Calculated properties

r2SCAN meta-GGA predicts that tetragonal ZrRuSe (P4/nmm) (remark: the magnetic order is undecided) has a magnetic moment per atom of 0.19 Bohr magnetons per atom. r2SCAN meta-GGA gives tetragonal GaAlSb2 (I-42d) a magnetic moment per atom of 0.00 Bohr magnetons per atom. r2SCAN+rVV10 predicts that cubic IrF3 (Im-3) has a magnetic moment per atom of 0.00 Bohr magnetons per atom. r2SCAN meta-GGA gives rhombohedral Hf6W3Mo2Re6Zn (R-3m) a magnetic moment per atom of 0.00 Bohr magnetons per atom. r2SCAN meta-GGA predicts that Th3ZrO8 (R-3m) has a magnetic moment per atom of 0.00 Bohr magnetons per atom. r2SCANh predicts that rhombohedral Zn16Al15Ge2As15S16 (R3m) has a magnetic moment per atom of 0.00 Bohr magnetons per atom. r2SCAN meta-GGA gives monoclinic Ba5SrMg2Si4O16 (C2) a magnetic moment per atom of 0.00 Bohr magnetons per atom. r2SCANh gives BeThN2 (Pna21) a magnetic moment per atom of 0.00 Bohr magnetons per atom.